First-principles data

Crystal & Symmetry & Functional & Remark & Result & experiment \\
\hline
film of rhombohedral Bi$_{3}$Se$_{4}$(0001) on tetragonal BiOF(001) & - & r2SCAN+rVV10 & this method failed a lab check: work of separation & work per unit area to separate the interface into two free surfaces 0.317 J/m2 & - \\
Nb(110) on Sc2O3(110) (bixbyite structure) & - & r2SCAN+rVV10 & this method failed a lab check: a work of adhesion's change between two substrates & reversible work per unit area to separate the interface into two free surfaces 1.71 J/m2; adhesion energy W$_{ad}$ (capped at twice the metal's surface energy) 1.71 J/m2; contact angle θ 108 degrees & - \\
film of hexagonal PbI$_{2}$(0001) [4H polytype] on hexagonal CdS(10$\bar{1}$0) & - & r2SCAN+rVV10 & - & work per unit area to separate the interface into two free surfaces 0.226 J/m2; shortest interatomic distance across the interface 3.73 Å; interfacial dipole energy -0.168 eV & - \\
Fm-3m NaF(100) on Pnna GeAsSe(001) & - & r2SCAN+rVV10 & - & work per unit area to separate the interface into two free surfaces 0.198 J/m2; shortest interatomic distance across the interface 3.10 Å; interfacial dipole energy -0.237 eV & - \\
Bi2Re3O12 & Aea2 & DFT-r2SCAN & - & density 8.70 g cm⁻³; energy relative to competing phases 0 meV per atom; cohesive energy per atom 5.26 eV/atom; density of states at the Fermi energy 0.12 per eV per atom & - \\
DyNi2Si & R-3m & DFT-r2SCAN & the crystal is unstable & energy liberated by reaction with solid Al 1.18 eV per Al atom & - \\
Hf2RuZn & Fm-3m & DFT-r2SCAN & - & computed VBM–CBM gap 0.00 eV & - \\
P6/mmm HfB2(11-20) on P63mc AlN(11-20), fit 3 & - & r2SCAN+rVV10 & this method failed a lab check: work of separation & work per unit area to separate the interface into two free surfaces 2.36 J/m2 & - \\
film of cubic KZnF$_{3}$(110) on orthorhombic perovskite BaTiO$_{3}$(010), coincidence cell 2 & - & r2SCAN+rVV10 & - & work per unit area to separate the interface into two free surfaces 2.20 J/m2; shortest interatomic distance across the interface 1.95 Å; interfacial dipole energy 0.571 eV & - \\
P4/nmm LaOCl(001) on Cmcm SnSe(010) & - & r2SCAN+rVV10 with HSE06 band edges & - & VBM of LaOCl relative to SnSe -3.84 eV; CBM of LaOCl relative to SnSe 1.27 eV & - \\
film of MgCu2-type YNi$_{2}$(111) on trigonal La$_{2}$O$_{3}$(0001) & - & r2SCAN+rVV10 & this method failed a lab check: work of separation & work per unit area to separate the interface into two free surfaces 1.60 J/m2 & - \\
Fm-3m Al(111) on Pna21 MgSiN2(100) & - & r2SCAN+rVV10 & - & shortest interatomic distance across the interface 1.89 Å; interfacial dipole energy 0.649 eV & - \\
SnO$_{2}$(110)/Fe(110) interface & - & r2SCAN+rVV10 & this method failed a lab check: a work of adhesion's change between two substrates & reversible work per unit area to separate the interface into two free surfaces 2.40 J/m2; adhesion energy W$_{ad}$ (capped at twice the metal's surface energy) 2.40 J/m2; contact angle θ 99.0 degrees & - \\
Fm-3m SrO(100) on I23 Bi12SiO20(100) & - & r2SCAN+rVV10 & - & work per unit area to separate the interface into two free surfaces 0.831 J/m2; shortest interatomic distance across the interface 2.20 Å; interfacial dipole energy -1.50 eV & - \\
Fm-3m BaS(100) on Aea2 Si2CN4(100) & - & r2SCAN+rVV10 with HSE06 band edges & - & VBM of BaS relative to Si$_{2}$CN$_{4}$ 0.157 eV; CBM of BaS relative to Si$_{2}$CN$_{4}$ -2.55 eV & - \\
cubic CaO(100)/orthorhombic Rb$_{2}$S$_{5}$(001) & - & r2SCAN+rVV10 with HSE06 band edges & - & VBM of CaO relative to Rb$_{2}$S$_{5}$ -0.0889 eV; CBM of CaO relative to Rb$_{2}$S$_{5}$ 2.47 eV & - \\
Fm-3m CaF2(111) on P-6m2 GaSe(0001) & - & r2SCAN+rVV10 & - & work per unit area to separate the interface into two free surfaces 0.312 J/m2; shortest interatomic distance across the interface 3.36 Å; interfacial dipole energy 0.374 eV & - \\
film of t-HfO$_{2}$(100) on orthorhombic AlGaN$_{2}$(100) [wurtzite (11-20)] & - & r2SCAN+rVV10 & - & work per unit area to separate the interface into two free surfaces 2.10 J/m2; shortest interatomic distance across the interface 1.77 Å; interfacial dipole energy -1.63 eV & - \\
rhombohedral Ga$_{2}$O$_{3}$(10$\bar{1}$1)/orthorhombic Bi$_{2}$MoO$_{6}$(110) & - & r2SCAN+rVV10 with HSE06 band edges & - & VBM of Ga$_{2}$O$_{3}$ relative to Bi$_{2}$MoO$_{6}$ -1.24 eV; CBM of Ga$_{2}$O$_{3}$ relative to Bi$_{2}$MoO$_{6}$ 0.352 eV & - \\
cubic NaBr(100)/tetragonal CdGeAs$_{2}$(100) & - & r2SCAN+rVV10 with HSE06 band edges & - & VBM of NaBr relative to CdGeAs$_{2}$ -2.75 eV; CBM of NaBr relative to CdGeAs$_{2}$ 2.13 eV & - \\
film of tetragonal MgF$_{2}$(110) on tetragonal SrAu$_{2}$O$_{4}$(112) & - & r2SCAN+rVV10 & - & work per unit area to separate the interface into two free surfaces 1.06 J/m2; shortest interatomic distance across the interface 2.02 Å; interfacial dipole energy 0.609 eV & - \\
lanthanum chromite (110) covered by hexagonal molybdenum disulfide (0001) & - & r2SCAN+rVV10 & - & work per unit area to separate the interface into two free surfaces 0.390 J/m2; shortest interatomic distance across the interface 3.16 Å; interfacial dipole energy 0.914 eV & - \\
film of fcc Cu(111) on cubic ThO$_{2}$(111) & - & r2SCAN+rVV10 & this method failed a lab check: work of separation & work per unit area to separate the interface into two free surfaces 1.02 J/m2 & - \\
film of orthorhombic PdSi(101) on cubic NaBr(100), coincidence cell 2 & - & r2SCAN+rVV10 & - & shortest interatomic distance across the interface 2.81 Å; interfacial dipole energy 1.01 eV & - \\
HfSi on amorphous Al2O3 & - & r2SCAN with HSE06 band edges & a learned potential made the glass; doubtful & Φ$_{Bp}$ 4.66 eV & - \\
Fm-3m Xe(100) on P4/mmm K2PtCl4(001) & - & r2SCAN+rVV10 with HSE06 band edges & - & VBM of Xe relative to K$_{2}$PtCl$_{4}$ -3.40 eV; CBM of Xe relative to K$_{2}$PtCl$_{4}$ 0.498 eV & - \\
film of t-ZrO$_{2}$(001) on NaCl-type TbN(100) & - & r2SCAN+rVV10 & - & work per unit area to separate the interface into two free surfaces 1.51 J/m2; shortest interatomic distance across the interface 2.24 Å; interfacial dipole energy 1.76 eV & - \\
tungsten carbide (WC) & R3m & DFT-r2SCAN & - & density 15.62 g cm⁻³; energy relative to competing phases 103 meV per atom; cohesive energy per atom 7.87 eV/atom; density of states at the Fermi energy 0.22 per eV per atom & WC (P-6m2): cohesive energy = 376 kcal/mol; WC (phase not stated): density = 15.6 g/cm³ (ceramic, hot-pressed, W2C second phase present, Archimedes water immersion) \\
film of hexagonal Ti(10$\bar{1}$0) on SiC(110) (F$\bar{4}$3m) & - & r2SCAN+rVV10 & - & shortest interatomic distance across the interface 2.13 Å; interfacial dipole energy -0.983 eV & - \\
film of cubic LaRu$_{2}$(100) on cubic CaO(100) & - & r2SCAN+rVV10 & this method failed a lab check: work of separation & work per unit area to separate the interface into two free surfaces 1.14 J/m2 & - \\
BeRhNiSi & Pmmm & DFT-r2SCAN & - & formation energy -0.59 eV/atom & - \\
Pt on In2AsP(110) & - & DFT-r2SCAN & - & interfacial energy -0.839 J/m2 & - \\